Within DFT (PBE), Hf3Ru2 (P63/m, hexagonal) is found to have a V/N of 19.9 Å^3/atom. NbVO5 (Pnma, orthorhombic) was studied in DFT (PBEsol), where its V/N equals 16.5 Å^3/atom. Within DFT (PBE), BaTe3 (P-421m) is found to have a V/N of 35.9 Å^3/atom. Pd3In3Sn2 (R3m, rhombohedral) (at a pressure of 2 GPa) was studied in PET-MAD-S 1.6 (machine-learned potential), where its V/N equals 21.0 Å^3/atom.